DFT results

LaRuSbO6 (P312, no. 149) by r²SCAN -> splitting between the top valence band and the next same-spin band 0.58 eV
KRuCl4 (P-1, no. 2) by r²SCAN+rVV10 -> splitting between the top valence band and the next same-spin band 0.01 eV